Calculated properties

CaPdGa2Al (Imm2) / r²SCAN / interband ε2 (0.5 eV) 30 / interband ε2 (0.75 eV) 29 / interband ε2 (1 eV) 23 / interband ε2 (1.25 eV) 26 / interband ε2 (1.5 eV) 23 / interband ε2 (2 eV) 20
tetragonal intermetallic Sr<sub>2</sub>PdZn<sub>3</sub>Ga<sub>4</sub> (P-4m2) / r²SCAN / interband ε2 (0.5 eV) 77 / interband ε2 (0.75 eV) 41 / interband ε2 (1 eV) 24 / interband ε2 (1.25 eV) 23 / interband ε2 (1.5 eV) 32 / interband ε2 (2 eV) 13
Nb4AlC2 (Cmcm) / r²SCAN / interband ε2 (3 eV) 17 / interband ε2 (5 eV) 11
rock-salt TiC (Fm-3m) / r²SCAN / interband ε2 (3 eV) 18 / interband ε2 (5 eV) 11